{"compound": "Cs2PbTeSe", "space_group": "P21/m", "method": "r2SCAN+rVV10", "⟨q_Bader⟩(Cs) [e]": 0.77, "⟨q_Bader⟩(Pb) [e]": 0.58, "⟨q_Bader⟩(Te) [e]": -0.99, "⟨q_Bader⟩(Se) [e]": -1.12}
{"compound": "GaCuCa4", "space_group": "I422, No. 97", "method": "r2SCAN meta-GGA", "⟨q_Bader⟩(Ca) [e]": 1.17, "⟨q_Bader⟩(Cu) [e]": -2.22, "⟨q_Bader⟩(Ga) [e]": -2.47}
{"compound": "RhIr2Pt", "space_group": "P4mm", "method": "r2SCAN meta-GGA", "⟨q_Bader⟩(Rh) [e]": 0.12, "⟨q_Bader⟩(Ir) [e]": 0.03, "⟨q_Bader⟩(Pt) [e]": -0.19}
{"compound": "InPt2Sc6", "space_group": "Immm, No. 71", "method": "r2SCAN meta-GGA", "⟨q_Bader⟩(Sc) [e]": 1.25, "⟨q_Bader⟩(Pt) [e]": -2.62, "⟨q_Bader⟩(In) [e]": -2.26}
{"compound": "SRO (SrRuO3)", "space_group": "P6_3/mmc, No. 194", "method": "r2SCAN meta-GGA", "⟨q_Bader⟩(Sr) [e]": 1.67, "⟨q_Bader⟩(Ru) [e]": 1.76, "⟨q_Bader⟩(O) [e]": -1.14}
{"compound": "BiLa6As4", "space_group": "Cmcm, No. 63", "method": "r2SCAN+rVV10", "⟨q_Bader⟩(La) [e]": 1.47, "⟨q_Bader⟩(Bi) [e]": -1.71, "⟨q_Bader⟩(As) [e]": -1.78}
{"compound": "VKSe2", "space_group": "R-3m, No. 166", "method": "r2SCAN meta-GGA", "⟨q_Bader⟩(K) [e]": 0.78, "⟨q_Bader⟩(V) [e]": 1.46, "⟨q_Bader⟩(Se) [e]": -1.12}
{"compound": "ordered Ni3As0.5P0.5", "space_group": "Amm2, No. 38", "method": "r2SCAN meta-GGA", "⟨q_Bader⟩(Ni) [e]": 0.09, "⟨q_Bader⟩(As) [e]": -0.21, "⟨q_Bader⟩(P) [e]": -0.33}
{"compound": "Ta4Rh5As5", "space_group": "I-4", "method": "r2SCAN meta-GGA", "⟨q_Bader⟩(Ta) [e]": 1.57, "⟨q_Bader⟩(Rh) [e]": -0.82, "⟨q_Bader⟩(As) [e]": -0.44}
{"compound": "LiNbO3-type ZnPbO3", "space_group": "R3c, No. 161", "method": "r2SCAN meta-GGA", "⟨q_Bader⟩(Pb) [e]": 2.12, "⟨q_Bader⟩(Zn) [e]": 1.36, "⟨q_Bader⟩(O) [e]": -1.16}
{"compound": "Ga4Pt3MgBa2", "space_group": "P-4m2, No. 115", "method": "r2SCAN meta-GGA", "⟨q_Bader⟩(Ba) [e]": 1.26, "⟨q_Bader⟩(Mg) [e]": 1.45, "⟨q_Bader⟩(Pt) [e]": -1.37, "⟨q_Bader⟩(Ga) [e]": 0.04}
{"compound": "InBiPbCl6", "space_group": "P-31c, No. 163", "method": "r2SCAN+rVV10", "⟨q_Bader⟩(Pb) [e]": 1.34, "⟨q_Bader⟩(Bi) [e]": 1.75, "⟨q_Bader⟩(In) [e]": 0.85, "⟨q_Bader⟩(Cl) [e]": -0.66}
{"compound": "melilite-type MgBa2Ge2O7", "method": "r2SCAN meta-GGA", "⟨q_Bader⟩(Ba) [e]": 1.64, "⟨q_Bader⟩(Mg) [e]": 1.75, "⟨q_Bader⟩(Ge) [e]": 2.40, "⟨q_Bader⟩(O) [e]": -1.41}
{"compound": "Ag2Zr", "space_group": "P6/mmm, No. 191", "method": "r2SCAN meta-GGA", "⟨q_Bader⟩(Zr) [e]": 1.22, "⟨q_Bader⟩(Ag) [e]": -0.61}
{"compound": "SnRu2Y2", "space_group": "Immm, No. 71", "method": "r2SCAN meta-GGA", "⟨q_Bader⟩(Y) [e]": 1.61, "⟨q_Bader⟩(Ru) [e]": -1.38, "⟨q_Bader⟩(Sn) [e]": -0.45}
{"compound": "PbAgOBr", "space_group": "P4/nmm, No. 129", "method": "r2SCAN+rVV10", "⟨q_Bader⟩(Ag) [e]": 0.50, "⟨q_Bader⟩(Pb) [e]": 1.24, "⟨q_Bader⟩(O) [e]": -1.22, "⟨q_Bader⟩(Br) [e]": -0.52}